First-principles data

## ZnCdAs2O7 (space group Cc, no. 9)
DFT-r2SCAN results
mean distance from Cd to its 5 nearest neighbours: 2.272 Å